Compound, System, Functional, Remark, Transition level above valence band of amorphous InGaZnO4 (+6/+5) [eV], Transition level above valence band of amorphous InGaZnO4 (+3/+2) [eV]
O vacancy with 2 N in place of 2 O beside it near the interface of amorphous SiO2 on amorphous InGaZnO4, "a-InGaZnO4 side of interface 1, d = 0.8 Å", r2SCAN, one site in one model; a metastable level in HSE06; involves a charge at which two N have bonded as N2 or its anion; includes a wider rearrangement of the stack; an unsure charge correction; the same calculation in HSE06 missed its lab check, 1.01, 1.19